First-principles data

Calculations on an intermediate complex in the ligand exchange MoOF₄ + AlI₃ → MoOF₃I + AlFI₂ in the gas phase (singlet, with both the old and the new bonds, off the path) with ωB97X-D3(BJ) yield an entropy relative to the separated reactants at 298 K and 1 bar of -167.8 J/(mol K) and a sum of Hirshfeld charges on the atoms of the first reactant of 0.10 e.

With ωB97X-D3(BJ), we obtain for the reactant complex of the gas-phase abstraction Ni(dmap)2 + OH → Ni(CH3N(CH3)CHCH(CH3)O)(dmap) + H2O (doublet; dmap: 1-dimethylamino-2-propoxide) an entropy relative to the separated reactants at 298 K and 1 bar of -147.9 J/(mol K), a Ni–O distance for the extra bond between the two reactants of 1.95 Å, a Ni–O Mayer BO (additional inter-reactant bond) of 0.78, a sum of Hirshfeld charges on the atoms of the first reactant of 0.31 e and a fragment spin population of reactant 1 of 0.76.

Calculations on the post-reaction complex for the gas-phase ligand metathesis GaF₃ + SiH₂Cl₂ → GaHF₂ + SiHCl₂F (singlet) with ωB97X-D3(BJ) yield an entropy relative to the separated reactants at 298 K and 1 bar of -142.8 J/(mol K) and a sum of Hirshfeld charges on the atoms of the first reactant of -0.17 e.

Calculations on an intermediate complex in the ligand exchange NbF₅ + AlCl₃ → NbClF₄ + AlCl₂F in the gas phase (singlet, with both the old and the new bonds) with ωB97X-D3(BJ) yield an entropy relative to the separated reactants at 298 K and 1 bar of -163.9 J/(mol K) and a sum of Hirshfeld charges on the atoms of the first reactant of 0.06 e.

With ωB97X-D3(BJ), we obtain for an intermediate of the gas-phase reaction Al(CH3CH(CH3)O)(CH3)2 + HOSiH2OSiH2OH → Al(OSiH2OSiH2OH)(CH3CH(CH3)O)(CH3) + CH4 (singlet, whose only reacting bonds are the old H-O and the new Al-O and the new H-C; path: direct proton transfer from the second OH; second reactant: a molecular model of a pair of neighbouring silanols; surface modeled: silica) an entropy relative to the separated reactants at 298 K and 1 bar of -200.6 J/(mol K), an Al–O distance for the extra bond between the two reactants of 1.74 Å, an Al–O Mayer BO (additional inter-reactant bond) of 0.97 and a sum of Hirshfeld charges on the atoms of the first reactant of 0.06 e.

Calculations on the product complex of the gas-phase ligand exchange RhF6 + Al(CH3)2Cl → RhClF5 + Al(CH3)2F (quartet) with ωB97X-D3(BJ) yield an entropy relative to the separated reactants at 298 K and 1 bar of -138.6 J/(mol K), a d(F–Al) of the shorter extra bond linking the two reactants of 1.82 Å, a Mayer bond order of the shorter additional F-Al bond between the two reactants of 0.58, a length of the longer additional bond between the reactants (F-Al) of 1.89 Å, a bond order (Mayer) of the longer extra fluorine–aluminum bond joining the two reactants of 0.48 and a sum of Hirshfeld charges on the atoms of the first reactant of -0.45 e.

With ωB97X-D3(BJ), we obtain for the post-reaction complex for the gas-phase ligand metathesis InCl₃ + Al(C₂H₅)₃ → In(C₂H₅)Cl₂ + Al(C₂H₅)₂Cl (singlet) an entropy relative to the separated reactants at 298 K and 1 bar of -177.4 J/(mol K), a Cl–Al distance for the extra bond between the two reactants of 2.30 Å, a Cl–Al Mayer BO (additional inter-reactant bond) of 0.66 and a sum of Hirshfeld charges on the atoms of the first reactant of 0.02 e.

Calculations on the gas-phase adduct of Ru(CO)₄ with SiH₂Cl₂ preceding oxidative addition to form Ru(SiH₂Cl)Cl(CO)₄ (singlet) with ωB97X-D3(BJ) yield an entropy relative to the separated reactants at 298 K and 1 bar of -161.3 J/(mol K) and a sum of Hirshfeld charges on the atoms of the first reactant of -0.10 e.

Calculations on the gas-phase adduct of Rh(CH₂CHCH₂)(CO) with H₂O preceding oxidative addition to form RhH(CH₂CHCH₂)(OH)(CO) (singlet) with ωB97X-D3(BJ) yield an entropy relative to the separated reactants at 298 K and 1 bar of -135.2 J/(mol K) and a sum of Hirshfeld charges on the atoms of the first reactant of -0.17 e.

Calculations on the product complex of the gas-phase ligand exchange IrCp(CO)2 + Al(CH3)3 → Ir(CH3)(CO)2 + Al(CH3)2Cp (singlet) with ωB97X-D3(BJ) yield an entropy relative to the separated reactants at 298 K and 1 bar of -185.8 J/(mol K), an Ir–Al distance for the extra bond between the two reactants of 2.45 Å, an Ir–Al Mayer BO (additional inter-reactant bond) of 0.66 and a sum of Hirshfeld charges on the atoms of the first reactant of 0.15 e.

With ωB97X-D3(BJ), we obtain for the reactant complex (RC) for the ligand-exchange reaction Pt(CH₂CHCH₂)₂ + Zn(C₂H₅)₂ → Pt(CH₂CHCH₂)(C₂H₅) + Zn(CH₂CHCH₂)(C₂H₅) in the gas phase (singlet) an entropy relative to the separated reactants at 298 K and 1 bar of -172.5 J/(mol K), a Pt–Zn distance for the extra bond between the two reactants of 2.78 Å, a Pt–Zn Mayer BO (additional inter-reactant bond) of 0.18 and a sum of Hirshfeld charges on the atoms of the first reactant of 0.15 e.

With ωB97X-D3(BJ), we obtain for the gas-phase complex formed between MoCl₅ and SiH(OSiH₃)₃ before they react to yield Mo(Si(OSiH₃)₃)Cl₄ and HCl (doublet; second reactant: a molecular model of a hydride; surface modeled: silica) an entropy relative to the separated reactants at 298 K and 1 bar of -204.4 J/(mol K), a Mo–O distance for the extra bond between the two reactants of 2.27 Å, a Mo–O Mayer BO (additional inter-reactant bond) of 0.24, a sum of Hirshfeld charges on the atoms of the first reactant of 0.01 e and a fragment spin population of reactant 1 of 0.98.